Simulation summary

VMnCr (Cmmm, No. 65), 1 + 1 superlattice / DFT (r2SCAN) / ρ_calc 7.569 g/cm^3 / average nearest-neighbour interatomic distance 2.444 Å / a-axis lattice constant 4.022 Å / b-axis length 8.564 Å / length of lattice vector c 4.023 Å / average distance d_avg from Cr to the 8 nearest atoms 2.459 Å
LaYAl2O6 (P4/mmm), 1 + 1 superlattice / hybrid DFT (HSE06) / ρ_calc 6.062 g/cm^3 / average nearest-neighbour interatomic distance 2.006 Å / a-axis lattice constant 3.727 Å / length of lattice vector c 7.451 Å / average distance d_avg from La to the 12 nearest atoms 2.660 Å / average distance d_avg from Y to the 12 nearest atoms 2.610 Å
MgTaPtAu (P4mm, No. 99), 3 + 3 superlattice / DFT (r2SCAN) / ρ_calc 14.95 g/cm^3 / average nearest-neighbour interatomic distance 2.828 Å / a-axis lattice constant 2.905 Å / length of lattice vector c 23.57 Å / average distance d_avg from Pt to the 12 nearest atoms 2.834 Å / average distance d_avg from Au to the 12 nearest atoms 2.894 Å
Ba₂ZrTiO₆ (P4/mmm, No. 123), 1 + 1 superlattice / DFT (PBEsol) / ρ_calc 6.214 g/cm^3 / average nearest-neighbour interatomic distance 2.169 Å / a-axis lattice constant 4.096 Å / length of lattice vector c 8.121 Å / average distance d_avg from Ti to the 6 nearest atoms 2.010 Å / average distance d_avg from Zr to the 6 nearest atoms 2.074 Å
ZrTa₃AlSn (Amm2, No. 38), 2 + 2 superlattice / DFT (r2SCAN) / ρ_calc 11.28 g/cm^3 / average nearest-neighbour interatomic distance 2.736 Å / a-axis lattice constant 18.71 Å / b-axis length 5.433 Å / length of lattice vector c 9.034 Å / average distance d_avg from Sn to the 10 nearest atoms 2.846 Å
MoPdCoNiGe₂ (P4mm, No. 99), 1 + 1 superlattice / DFT (r2SCAN) / ρ_calc 9.517 g/cm^3 / average nearest-neighbour interatomic distance 2.410 Å / a-axis lattice constant 3.642 Å / length of lattice vector c 12.24 Å / average distance d_avg from Ni to the 12 nearest atoms 2.591 Å / average distance d_avg from Co to the 12 nearest atoms 2.563 Å
HfSnPb (C2/m, No. 12), 2 + 2 superlattice / DFT (r2SCAN) / ρ_calc 11.71 g/cm^3 / average nearest-neighbour interatomic distance 2.998 Å / a-axis lattice constant 15.78 Å / b-axis length 4.196 Å / length of lattice vector c 8.645 Å / conventional unit-cell parameter β 90.01 deg
TiSnS₄ (P222₁, No. 17), 2 + 2 superlattice / DFT (r2SCAN) / ρ_calc 3.028 g/cm^3 / average nearest-neighbour interatomic distance 2.319 Å / a-axis lattice constant 5.667 Å / b-axis length 10.11 Å / length of lattice vector c 5.645 Å / average distance d_avg from Sn to the 4 nearest atoms 2.408 Å
V2CGe (P63/mmc) / DFT (r2SCAN) / ρ_calc 6.599 g/cm^3 / average nearest-neighbour interatomic distance 2.177 Å / a-axis lattice constant 3.001 Å / length of lattice vector c 12.03 Å / average distance d_avg from Ge to the 12 nearest atoms 2.802 Å; vs experiment: density = 6.49 g/cm³ (theoretical density from lattice parameters), a = 3, c = 12.25 Å (MAX phase)
Rh2AlIn (P-3m1), 3 + 3 superlattice / DFT (r2SCAN) / ρ_calc 9.655 g/cm^3 / average nearest-neighbour interatomic distance 2.572 Å / a-axis lattice constant 4.379 Å / length of lattice vector c 10.80 Å / average distance d_avg from In to the 8 nearest atoms 2.745 Å / average distance d_avg from Al to the 8 nearest atoms 2.633 Å
LaYIr₂AlGa₂ (Cm, No. 8), 1 + 1 superlattice / DFT (r2SCAN) / ρ_calc 9.296 g/cm^3 / average nearest-neighbour interatomic distance 2.677 Å / a-axis lattice constant 10.33 Å / b-axis length 4.149 Å / length of lattice vector c 7.230 Å / conventional unit-cell parameter β 116.2 deg
BaSrPb₂Br₂ (R3m, No. 160), 1 + 1 superlattice / DFT (PBEsol) / ρ_calc 6.344 g/cm^3 / average nearest-neighbour interatomic distance 3.117 Å / a-axis lattice constant 4.916 Å / length of lattice vector c 29.98 Å / average distance d_avg from Ba to the 7 nearest atoms 3.376 Å / average distance d_avg from Sr to the 7 nearest atoms 3.260 Å